| Crystal | Case | Method | Remark | Molecular ΔE_ads (negative for binding) [eV] |
|---|---|---|---|---|
| amorphous SiO₂ film surface with an areal OH density of 4.1/nm² | trichloro(cyclopentadienyl)hafnium adsorbed on a full inhibitor layer of bis(dimethylamino)dimethylsilane (bound by SiMe2(NMe2)2 + H* → SiC4H12N* + C2H7N; 2.1 per nm²), less one molecule per cell,, simulation cell cross-section 1.45 nm² | r2SCAN+rVV10 | not checked against measurements; one patch of a glass that a learned potential made; the reference layer relaxed to a lower form; the slab has a lower form | -0.71 |